First-principles data

We ran HSE06 on the germanium–vacancy complex (Ge(Zr)–V(O)) in monoclinic zirconia (most stable configuration of each charge state) (remark: the supercell may bias an open shell's anisotropy; not checked against measurements) and found that its transition level above the valence band top at a hydrostatic volume change of -1.5% (0/-1) is 4.202 eV, its transition level above the valence band top at a hydrostatic volume change of +1.5% (0/-1) is 4.184 eV, its transition level above the valence band top at -2% biaxial strain in the (001) plane (0/-1) is 4.347 eV, its transition level above the valence band top at +2% biaxial strain in the (001) plane (0/-1) is 4.145 eV, its transition level above the valence band top at -1% strain under uniaxial stress along [100] (0/-1) is 4.259 eV and its transition level above the valence band top at +1% strain under uniaxial stress along [100] (0/-1) is 4.106 eV. When the fluorine–nitrogen complex (F(O)–N(O)) in theta-alumina [C2/m, No. 12] (most stable configuration of each charge state) is calculated with HSE06 (remark: the supercell may bias an open shell's anisotropy; its two charges lie on unlike sites or axes; not checked against measurements), the transition level above the valence band top at a hydrostatic volume change of -1.5% (+1/0) is 1.852 eV, the transition level above the valence band top at a hydrostatic volume change of +1.5% (+1/0) is 1.845 eV, the transition level above the valence band top at -2% biaxial strain in the (001) plane (+1/0) is 1.843 eV, the transition level above the valence band top at +2% biaxial strain in the (001) plane (+1/0) is 1.903 eV, the transition level above the valence band top at -1% strain under uniaxial stress along [100] (+1/0) is 1.854 eV and the transition level above the valence band top at +1% strain under uniaxial stress along [100] (+1/0) is 1.844 eV. When a substitutional copper dopant in diamond-cubic germanium (most stable configuration of each charge state) is calculated with HSE06 (remark: the spin is unsure), the transition level above the valence band top at a hydrostatic volume change of -1.5% (0/-1) is 0.135 eV, the transition level above the valence band top at a hydrostatic volume change of +1.5% (0/-1) is 0.150 eV, the transition level above the valence band top at -1% strain under uniaxial stress along [110] in the most favourable orientation (0/-1) is 0.013 eV and the transition level above the valence band top at +1% strain under uniaxial stress along [110] in the most favourable orientation (0/-1) is 0.046 eV. When the boron–carbon complex (B(Si)–C(N)) in beta-silicon nitride (most stable configuration of each charge state) is calculated with HSE06 (remark: the supercell may bias an open shell's anisotropy; not checked against measurements), the transition level above the valence band top at a hydrostatic volume change of -1.5% (+1/0) is 1.059 eV, the transition level above the valence band top at a hydrostatic volume change of +1.5% (+1/0) is 1.225 eV, the transition level above the valence band top at -2% biaxial strain in the (001) plane (+1/0) is 0.854 eV, the transition level above the valence band top at +2% biaxial strain in the (001) plane (+1/0) is 1.471 eV, the transition level above the valence band top at -1% strain under uniaxial stress along [100] in the most favourable orientation (+1/0) is 1.125 eV and the transition level above the valence band top at +1% strain under uniaxial stress along [100] in the most favourable orientation (+1/0) is 1.204 eV. When a substitutional nitrogen dopant in silicon-I (most stable configuration of each charge state) is calculated with HSE06, the transition level above the valence band top at a hydrostatic volume change of -1.5% (+1/0) is 0.546 eV, the transition level above the valence band top at a hydrostatic volume change of +1.5% (+1/0) is 0.409 eV, the transition level above the valence band top at -2% biaxial strain in the (001) plane in the most favourable orientation (+1/0) is 0.481 eV, the transition level above the valence band top at +2% biaxial strain in the (001) plane in the most favourable orientation (+1/0) is 0.182 eV, the transition level above the valence band top at -1% strain under uniaxial stress along [110] in the most favourable orientation (+1/0) is 0.371 eV and the transition level above the valence band top at +1% strain under uniaxial stress along [110] in the most favourable orientation (+1/0) is 0.347 eV. When an interstitial manganese atom in zinc-blende Si0.5Ge0.5 (chemically ordered alloy, most stable configuration at every charge state) is calculated with HSE06 (remark: the spin is unsure; not checked against measurements), the transition level above the valence band top at a hydrostatic volume change of -1.5% (+1/0) is 0.962 eV, the transition level above the valence band top at a hydrostatic volume change of +1.5% (+1/0) is 1.019 eV, the transition level above the valence band top at -2% biaxial strain in the (001) plane in the most favourable orientation (+1/0) is 0.822 eV, the transition level above the valence band top at -1% strain under uniaxial stress along [110] in the most favourable orientation (+1/0) is 0.905 eV and the transition level above the valence band top at +1% strain under uniaxial stress along [110] in the most favourable orientation (+1/0) is 0.948 eV. When the nitrogen–hydrogen complex (N(P)–H(i)) in ZB indium phosphide (most stable configuration of each charge state) is calculated with HSE06, the transition level above the valence band top at a hydrostatic volume change of -1.5% (+1/0) is 1.284 eV, the transition level above the valence band top at -2% biaxial strain in the (001) plane in the most favourable orientation (+1/0) is 1.206 eV, the transition level above the valence band top at -1% strain under uniaxial stress along [110] in the most favourable orientation (+1/0) is 1.233 eV and the transition level above the valence band top at +1% strain under uniaxial stress along [110] in the most favourable orientation (+1/0) is 1.261 eV. When boron-site silicon in boron nitride [F-43m, No. 216] (most stable configuration of each charge state) is calculated with HSE06 (remark: a charge isn't stable at this strain; not checked against measurements), the transition level above the valence band top at a hydrostatic volume change of -1.5% (+1/-1) is 5.840 eV, the transition level above the valence band top at -2% biaxial strain in the (001) plane in the most favourable orientation (+1/-1) is 5.800 eV and the transition level above the valence band top at +2% biaxial strain in the (001) plane in the most favourable orientation (+1/-1) is 5.442 eV. When the fluorine–hydrogen complex (F(i)–H(i)) in low quartz (silica) (most stable configuration of each charge state) is calculated with HSE06 (remark: the pair may not be bound; not checked against measurements), the transition level above the valence band top at a hydrostatic volume change of -1.5% (0/-2) is 6.537 eV, the transition level above the valence band top at a hydrostatic volume change of +1.5% (0/-2) is 6.552 eV, the transition level above the valence band top at -2% biaxial strain in the (001) plane (0/-2) is 6.509 eV, the transition level above the valence band top at +2% biaxial strain in the (001) plane (0/-2) is 6.566 eV, the transition level above the valence band top at -1% strain under uniaxial stress along [100] in the most favourable orientation (0/-2) is 6.546 eV and the transition level above the valence band top at +1% strain under uniaxial stress along [100] in the most favourable orientation (0/-2) is 6.553 eV. When Cu on Ga's site in zinc-blende GaP [F-43m] (in its lowest form at each charge) is calculated with HSE06 (remark: not checked against measurements), the transition level above the valence band top at a hydrostatic volume change of -1.5% (-1/-2) is 0.808 eV, the transition level above the valence band top at a hydrostatic volume change of +1.5% (-1/-2) is 0.804 eV, the transition level above the valence band top at -2% biaxial strain in the (001) plane in the most favourable orientation (-1/-2) is 0.798 eV, the transition level above the valence band top at +2% biaxial strain in the (001) plane in the most favourable orientation (-1/-2) is 0.784 eV, the transition level above the valence band top at -1% strain under uniaxial stress along [110] in the most favourable orientation (-1/-2) is 0.789 eV and the transition level above the valence band top at +1% strain under uniaxial stress along [110] in the most favourable orientation (-1/-2) is 0.802 eV. When silicon-site molybdenum in 3C-silicon carbide [F-43m, No. 216] (most stable configuration of each charge state) is calculated with HSE06 (remark: not checked against measurements), the transition level above the valence band top at a hydrostatic volume change of -1.5% (+1/0) is 1.307 eV, the transition level above the valence band top at a hydrostatic volume change of +1.5% (+1/0) is 1.237 eV, the transition level above the valence band top at -2% biaxial strain in the (001) plane in the most favourable orientation (+1/0) is 1.324 eV, the transition level above the valence band top at +2% biaxial strain in the (001) plane in the most favourable orientation (+1/0) is 1.115 eV, the transition level above the valence band top at -1% strain under uniaxial stress along [110] in the most favourable orientation (+1/0) is 1.239 eV and the transition level above the valence band top at +1% strain under uniaxial stress along [110] in the most favourable orientation (+1/0) is 1.227 eV. When aluminum-site potassium in wurtzite aluminum nitride [P63mc, No. 186] (most stable configuration of each charge state) is calculated with HSE06 (remark: the spin is unsure; not checked against measurements), the transition level above the valence band top at a hydrostatic volume change of -1.5% (0/-1) is 1.685 eV, the transition level above the valence band top at a hydrostatic volume change of +1.5% (0/-1) is 1.670 eV, the transition level above the valence band top at -2% biaxial strain in the (001) plane (0/-1) is 1.901 eV, the transition level above the valence band top at +2% biaxial strain in the (001) plane (0/-1) is 1.436 eV, the transition level above the valence band top at -1% strain under uniaxial stress along [100] in the most favourable orientation (0/-1) is 1.719 eV and the transition level above the valence band top at +1% strain under uniaxial stress along [100] in the most favourable orientation (0/-1) is 1.637 eV. We ran HSE06 on the vacancy–vacancy complex (V(Al)–V(As)) in zinc-blende aluminum arsenide (most stable configuration of each charge state) (remark: not checked against measurements) and found that its transition level above the valence band top at a hydrostatic volume change of -1.5% (+1/0) is 0.542 eV, its transition level above the valence band top at a hydrostatic volume change of +1.5% (+1/0) is 0.591 eV, its transition level above the valence band top at +2% biaxial strain in the (001) plane in the most favourable orientation (+1/0) is 0.529 eV, its transition level above the valence band top at -1% strain under uniaxial stress along [110] in the most favourable orientation (+1/0) is 0.505 eV and its transition level above the valence band top at +1% strain under uniaxial stress along [110] in the most favourable orientation (+1/0) is 0.565 eV. We ran HSE06 on the nitrogen–nitrogen complex (N(O)–N(O)) in monoclinic gallium oxide (most stable configuration of each charge state) (remark: the pair may not be bound; its two charges lie on unlike sites or axes; not checked against measurements) and found that its transition level above the valence band top at a hydrostatic volume change of -1.5% (0/-2) is 3.709 eV, its transition level above the valence band top at a hydrostatic volume change of +1.5% (0/-2) is 3.612 eV, its transition level above the valence band top at -2% biaxial strain in the (001) plane (0/-2) is 3.595 eV, its transition level above the valence band top at +2% biaxial strain in the (001) plane (0/-2) is 3.601 eV, its transition level above the valence band top at -1% strain under uniaxial stress along [100] (0/-2) is 3.643 eV and its transition level above the valence band top at +1% strain under uniaxial stress along [100] (0/-2) is 3.673 eV. When the lithium–vacancy complex (Li(Mg)–V(O)) in magnesium oxide [Fm-3m, No. 225] (most stable configuration of each charge state) is calculated with HSE06 (remark: the supercell may bias an open shell's anisotropy; not checked against measurements), the transition level above the valence band top at a hydrostatic volume change of -1.5% (+1/0) is 3.215 eV, the transition level above the valence band top at a hydrostatic volume change of +1.5% (+1/0) is 3.270 eV, the transition level above the valence band top at -2% biaxial strain in the (001) plane in the most favourable orientation (+1/0) is 3.151 eV, the transition level above the valence band top at +2% biaxial strain in the (001) plane in the most favourable orientation (+1/0) is 3.284 eV, the transition level above the valence band top at -1% strain under uniaxial stress along [110] in the most favourable orientation (+1/0) is 3.202 eV and the transition level above the valence band top at +1% strain under uniaxial stress along [110] in the most favourable orientation (+1/0) is 3.216 eV. We ran HSE06 on W on Ga's site in InGaZnO4 [P2/m] (with its cations ordered, in its lowest form at each charge) (remark: the supercell may bias an open shell's anisotropy; not checked against measurements) and found that its transition level above the valence band top at a hydrostatic volume change of -1.5% (+3/+2) is 2.146 eV, its transition level above the valence band top at a hydrostatic volume change of +1.5% (+3/+2) is 2.317 eV, its transition level above the valence band top at -2% biaxial strain in the (001) plane (+3/+2) is 2.287 eV, its transition level above the valence band top at +2% biaxial strain in the (001) plane (+3/+2) is 2.204 eV, its transition level above the valence band top at -1% strain under uniaxial stress along [100] (+3/+2) is 2.213 eV and its transition level above the valence band top at +1% strain under uniaxial stress along [100] (+3/+2) is 2.251 eV. When the gallium–hydrogen complex (Ga(Sn)–H(i)) in rutile tin dioxide [P42/mnm, No. 136] (most stable configuration of each charge state) is calculated with HSE06 (remark: the supercell may bias an open shell's anisotropy; not checked against measurements), the transition level above the valence band top at a hydrostatic volume change of -1.5% (+1/0) is 0.243 eV, the transition level above the valence band top at a hydrostatic volume change of +1.5% (+1/0) is 0.293 eV, the transition level above the valence band top at -2% biaxial strain in the (001) plane (+1/0) is 0.263 eV, the transition level above the valence band top at +2% biaxial strain in the (001) plane (+1/0) is 0.292 eV, the transition level above the valence band top at -1% strain under uniaxial stress along [100] in the most favourable orientation (+1/0) is 0.267 eV and the transition level above the valence band top at +1% strain under uniaxial stress along [100] in the most favourable orientation (+1/0) is 0.270 eV. When oxygen-site sulfur in ordered Hf0.5Zr0.5O2 [Pc, No. 7] (chemically ordered alloy, most stable configuration at every charge state) is calculated with HSE06 (remark: not checked against measurements), the transition level above the valence band top at a hydrostatic volume change of -1.5% (+2/0) is 1.915 eV, the transition level above the valence band top at a hydrostatic volume change of +1.5% (+2/0) is 2.009 eV, the transition level above the valence band top at -2% biaxial strain in the (001) plane (+2/0) is 1.949 eV, the transition level above the valence band top at +2% biaxial strain in the (001) plane (+2/0) is 1.996 eV, the transition level above the valence band top at -1% strain under uniaxial stress along [100] (+2/0) is 1.959 eV and the transition level above the valence band top at +1% strain under uniaxial stress along [100] (+2/0) is 1.961 eV. We ran HSE06 on a substitutional aluminum dopant in carbon [Fd-3m, No. 227] (most stable configuration of each charge state) and found that its transition level above the valence band top at a hydrostatic volume change of -1.5% (0/-1) is 0.908 eV, its transition level above the valence band top at a hydrostatic volume change of +1.5% (0/-1) is 0.900 eV, its transition level above the valence band top at -2% biaxial strain in the (001) plane in the most favourable orientation (0/-1) is 0.834 eV, its transition level above the valence band top at +2% biaxial strain in the (001) plane in the most favourable orientation (0/-1) is 0.689 eV, its transition level above the valence band top at -1% strain under uniaxial stress along [110] in the most favourable orientation (0/-1) is 0.898 eV and its transition level above the valence band top at +1% strain under uniaxial stress along [110] in the most favourable orientation (0/-1) is 0.868 eV. We ran HSE06 on germanium-site molybdenum in argutite (germanium dioxide) (most stable configuration of each charge state) (remark: the supercell may bias an open shell's anisotropy; not checked against measurements) and found that its transition level above the valence band top at a hydrostatic volume change of -1.5% (+1/0) is 2.484 eV, its transition level above the valence band top at a hydrostatic volume change of +1.5% (+1/0) is 2.425 eV, its transition level above the valence band top at -2% biaxial strain in the (001) plane (+1/0) is 2.535 eV, its transition level above the valence band top at +2% biaxial strain in the (001) plane (+1/0) is 2.429 eV, its transition level above the valence band top at -1% strain under uniaxial stress along [100] (+1/0) is 2.467 eV and its transition level above the valence band top at +1% strain under uniaxial stress along [100] (+1/0) is 2.452 eV. When Cr on Ti's site in anatase TiO2 [I41/amd] (in its lowest form at each charge) is calculated with HSE06 (remark: the supercell may bias an open shell's anisotropy; not checked against measurements), the transition level above the valence band top at a hydrostatic volume change of -1.5% (+1/0) is 1.218 eV, the transition level above the valence band top at -2% biaxial strain in the (001) plane (+1/0) is 1.382 eV and the transition level above the valence band top at -1% strain under uniaxial stress along [100] in the most favourable orientation (+1/0) is 1.258 eV. We ran HSE06 on gallium-site cobalt in wurtzite gallium nitride [P63mc, No. 186] (most stable configuration of each charge state) (remark: not checked against measurements) and found that its transition level above the valence band top at a hydrostatic volume change of -1.5% (0/-1) is 1.528 eV, its transition level above the valence band top at a hydrostatic volume change of +1.5% (0/-1) is 1.450 eV, its transition level above the valence band top at -2% biaxial strain in the (001) plane (0/-1) is 1.500 eV, its transition level above the valence band top at +2% biaxial strain in the (001) plane (0/-1) is 1.328 eV, its transition level above the valence band top at -1% strain under uniaxial stress along [100] in the most favourable orientation (0/-1) is 1.462 eV and its transition level above the valence band top at +1% strain under uniaxial stress along [100] in the most favourable orientation (0/-1) is 1.453 eV. When the fluorine–titanium complex (F(O)–Ti(Hf)) in monoclinic hafnium oxide (most stable configuration of each charge state) is calculated with HSE06 (remark: the supercell may bias an open shell's anisotropy; its two charges lie on unlike sites or axes; not checked against measurements), the transition level above the valence band top at a hydrostatic volume change of -1.5% (+1/0) is 3.348 eV, the transition level above the valence band top at a hydrostatic volume change of +1.5% (+1/0) is 3.231 eV, the transition level above the valence band top at -2% biaxial strain in the (001) plane (+1/0) is 3.483 eV, the transition level above the valence band top at +2% biaxial strain in the (001) plane (+1/0) is 3.161 eV, the transition level above the valence band top at -1% strain under uniaxial stress along [100] (+1/0) is 3.334 eV and the transition level above the valence band top at +1% strain under uniaxial stress along [100] (+1/0) is 3.226 eV. When an interstitial ruthenium atom in cubic gallium arsenide (most stable configuration of each charge state) is calculated with HSE06, the transition level above the valence band top at a hydrostatic volume change of -1.5% (+1/0) is 0.608 eV, the transition level above the valence band top at a hydrostatic volume change of +1.5% (+1/0) is 0.579 eV, the transition level above the valence band top at -2% biaxial strain in the (001) plane in the most favourable orientation (+1/0) is 0.679 eV, the transition level above the valence band top at +2% biaxial strain in the (001) plane in the most favourable orientation (+1/0) is 0.512 eV, the transition level above the valence band top at -1% strain under uniaxial stress along [110] in the most favourable orientation (+1/0) is 0.574 eV and the transition level above the valence band top at +1% strain under uniaxial stress along [110] in the most favourable orientation (+1/0) is 0.572 eV.